First-principles data

* strontium titanium tin oxide Sr2TiSnO6 (Fm-3m, No. 225): MACE-MPA-0 (machine-learned potential) volume per atom 13.0 Å³/atom